Cd2Zn3S2Te3 (R3m, #160) by hybrid DFT (HSE06) -> lattice constant a 7.387 Å, lattice constant b 4.265 Å, lattice constant c 17.67 Å
Zr4In2N (I4_1/amd, #141) by OFR2 -> density of states within about 0.4 eV of the Fermi level 0.609 states/eV per atom
Zr2Zn3Ga3 (Pmmm, #47), Ge substituting for Ga (next to 2 Ga, 6 Zn and 4 Zr), 1 out of 12 by hybrid DFT (HSE06) -> substitution energy 0.2 eV
Hf5ZrN4O6 (Cm, #8), F substituting for O (site 2 of 6), x_F = 16.7% by DFT (r2SCAN) -> lattice constant a 10.41 Å, lattice constant b 4.125 Å, lattice constant c 10.58 Å, mean distance from the doped site to its 3 nearest neighbours 2.290 Å, change in volume per atom 1.249 %
CaNiAsN (P4/nmm, #129) by BEEF-vdW (remark: doubtful: it includes the strain energy of another functional's geometry) -> formation energy -0.6 eV per atom
ScZr2Zn3 (P4/mmm, #123), (110) slab, 9.3 Å thick by DFT (PBEsol) -> calculated band gap 0.0 eV
NaLa2TlSe4 (P2/m, #10) by WC -> bulk modulus 40 GPa
HfAuAg (P4/mmm, #123), (110) slab, 7.5 Å thick by hybrid DFT (HSE06) -> density of states within about 0.2 eV of the Fermi level 0.425 states/eV per atom
La3Ni (Pnma, #62), (100) slab, 3.5 Å thick by AM05 -> density of states within about 0.2 eV of the Fermi level 2.214 states/eV per atom
LaIr2GeP (P4/nmm, #129), (100) slab, 4.1 Å thick by r2SCAN+SOC -> surface energy 1.2 J/m²
RuCoNi2 (P-6m2, #187), (11-20) slab, 7.6 Å thick by WC -> density of states within about 0.2 eV of the Fermi level 1.588 states/eV per atom, spin polarisation near the Fermi level -37.30 %, largest spin moment on one atom 1.933 μB
Sc4ZrRh5 (P4/mmm, #123), (110) slab, 9.0 Å thick by DFT (PBEsol) -> calculated band gap 0.0 eV
Hf5Si3 (P6_3/mcm, #193), Fe substituting for Hf (15-fold site), 1 out of 20 by DFT (PBEsol) -> substitution energy 2.3 eV
ε-Fe5Al8, Hg substituting for Al (11-fold site), 1 out of 16 by r2SCAN+rVV10 -> density of states within about 0.4 eV of the Fermi level 0.405 states/eV per atom, spin polarisation near the Fermi level -44.75 %, net spin moment of the cell 17.42 μB, largest spin moment on one atom 2.349 μB
Sc4Sb2AsTe (P2/m, #10), Ga substituting for Sc (next to 2 As, 3 Sb and 1 Te), 1 out of 16 by hybrid DFT (HSE06) (remark: doubtful: it includes the strain energy of another functional's geometry) -> substitution energy 2.8 eV
RuPt2 (I4/mmm, #139) by r2SCAN+SOC -> density of states within about 0.4 eV of the Fermi level 1.246 states/eV per atom
Cu2ZnGeS2Te2 (P1, #1) by hybrid DFT (HSE06) -> median energy of the optical transitions 4.686 eV
Y2FeIr4P3 (C222, #21), Au substituting for Ir (site 2 of 3), 1 out of 12 by MACE-MPA-0 (machine-learned potential) -> substitution energy 1.6 eV
V2NbTa2C5 (R3m, #160), neutral Nb antisite on the Ta site (site 2 of 2), 40-atom supercell, elemental reference states by r2SCAN+SOC -> formation energy 0.1 eV
RhNiZn2 (Fm-3m, #225), (110) slab, 6.2 Å thick by vdW-DF3-opt2 -> density of states within about 0.2 eV of the Fermi level 0.625 states/eV per atom
Pb3SnSSe3 (Amm2, #38), neutral S antisite on the Sn site, 32-atom supercell, elemental reference states by hybrid DFT (HSE06) (remark: doubtful: it includes the strain energy of another functional's geometry) -> formation energy 2.1 eV
Ta4Ga2N (Pbam), (100) surface, 3.6 Å film by DFT (r2SCAN) -> work function 4.2 eV
SrRhPdP2 (I-4m2, #119), In substituting for Pd, 1 out of 5 by DFT (r2SCAN) -> substitution energy 1.8 eV
MnFeAs (F-43m) by DFT (PBEsol) (remark: without LO-TO splitting) -> highest zone-center phonon frequency 275 cm⁻¹
ordered NbSe1.5Te0.5 (P-6m2, #187), neutral missing Te atom, 36-atom supercell, elemental reference states by rVV10 -> formation energy 0.8 eV
Hf6Al2N (Fm-3m, #225) by DFT (PBEsol) -> bulk modulus 138 GPa
Ga6Sn (P4/nbm, #125), (101) slab, 7.1 Å thick by DFT (PBEsol) -> surface energy 0.6 J/m²
Cd2BiAsO6 (Cmc2_1, #36), neutral Cd interstitial, 40 atoms/cell by r2SCAN50 -> calculated gap between filled and empty levels 3.588 eV
double perovskite Ba2MgUO6, Sr substituting for Ba, 1 out of 8 by hybrid DFT (HSE06) -> calculated widest gap near the Fermi level 3.945 eV, calculated gap between filled and empty levels 3.945 eV
Rb2NiCl5 (I4mm, #107), (100) slab, 14.1 Å thick by PBEsol+DMFT -> largest lasting moment of a d shell in the paramagnet 1.039 μB, largest instantaneous moment of a d shell 1.389 μB
MgCd2Zn3S6 (P31m, #157), (10-10) slab, 11.7 Å thick by LAK -> ionization potential 6.6 eV
Ag2SnBiTe4 (P2/m, #10), Si substituting for Bi, 1 out of 4 by DFT (r2SCAN) -> lattice constant a 7.412 Å, lattice constant b 4.306 Å, lattice constant c 7.456 Å, mean distance from the doped site to its 6 nearest neighbours 2.908 Å, change in volume per atom -2.334 %